Compound  System  Method  Remark  Result
reaction Al(CH3CH(CH2)CH3)(N(CH3)2)* → Al(N(CH3)2)* + CH3CH(CH2)CH3* on Al-terminated γ-TiAl(110)  -  r²SCAN+rVV10//rev-vdW-DF2  the same calculation in rev-vdW-DF2 missed its lab check; the slab's lower magnetic state isn't used; the top lies below the separated reactants or products  transition-state energy relative to the adsorbed reactant 0.87 eV
amorphous InGaZnO4  In atom (bonded to 6 O; 2.92 Å from the defect) at interstitial H (charge +1; as a hydroxyl; nearest metals Ga at 2.5 Å, Zn at 2.5 Å, Zn at 2.7 Å, Ga at 2.7 Å and Ga at 2.8 Å)  DFT (r2SCAN)  such values missed their lab check, which had only other elements; a learned potential made the glass; includes a lasting rearrangement of the glass  quadrupole coupling constant C_Q of ¹¹⁵In 210 MHz; asymmetry η_Q of the quadrupole coupling tensor 0.36
non-crystalline Si3N4 with 4.3 surface NH2 and 4.3 surface NH per square nanometer  reaction [C2H3O2]* + Hf(NEtMe)4 → NEtMe* + [C2H3O2]Hf(NEtMe)3 (Hf(NEtMe)4 = tetrakis(ethylmethylamido)hafnium) at a full inhibitor layer of acetic acid (bound by AcOH + NH2* → C2H3O2* + NH3; 4.3 per nm²), less one molecule per cell,, 1.16 nm² periodic slab model  r²SCAN+rVV10  not checked against measurements; from a constrained structure, not a true saddle; its edge-sharing tetrahedra may be unusually reactive; one patch of a glass that a learned potential made; the slab has a lower form  energy of the transition state with respect to the separated reactants 0.94 eV
F_O in amorphous In-Ga-Zn-O (In:Ga:Zn = 1:3:6)  on a fourfold-coordinated O site with Zn neighbors at 1.93, 1.98, 2.00 and 2.11 Å in the defect-free host  hybrid DFT (HSE06)  a learned potential made the glass; not checked against measurements; one site in one model  (+1/-1) CTL below the CBM -0.56 eV